Calculated properties

With r2SCAN, we obtain for Na4CaCr3O12 [I-42d] a theoretical bandgap of 2.09 eV.
With DD-RSH-CAM, we obtain for orthorhombic LiCaP [Pnma, #62] a theoretical bandgap of 2.27 eV.
With GW (G₀W₀@r²SCAN), we obtain for KVO2(OH)2 [P21] a theoretical bandgap of 6.62 eV.
Calculations on scheelite-type HfSiO4 [I41/a] with HSE06 yield a theoretical bandgap of 6.73 eV. In experiments on HfSiO4 (amorphous), the band gap is 6.0 eV.
Calculations on rhombohedral FeIn₂GaO₆ [R3, #146] with r²SCANh yield a theoretical bandgap of 3.14 eV.
Calculations on triclinic In₃Ga₂₇Rh₂O₄₈ [P1, #1] with r²SCANh yield a theoretical bandgap of 2.32 eV.
Calculations on tetragonal MgSi₇P₂ [I-4m2, #119] with GW (G₀W₀@r²SCAN) yield a theoretical bandgap of 1.05 eV.
Calculations on monoclinic Ta₇S₁₂ [C2/m, #12] with r²SCAN+rVV10 yield a theoretical bandgap of 0.00 eV.